PBEsol on HSE06 geometries run on 4H-carborundum, fluorine–carbon defect pair (F_{i}–C_{i}), 4H polytype, charge state -2, S = 1/2, approximately Cs symmetry finished: sum of C atomic spin populations = 0.74 electrons, sum of F atomic spin populations = 0.00 electrons, sum of Si atomic spin populations = 0.26 electrons